Calculated properties

monoclinic MgThI4Br2 (space group C2/m, No. 12) | r2SCAN+rVV10 (remark: doubtful: it includes the strain energy of another functional's geometry) | mixing energy relative to MgThI6 and MgThBr6 in the P-31m structure: 2.091 meV atom⁻¹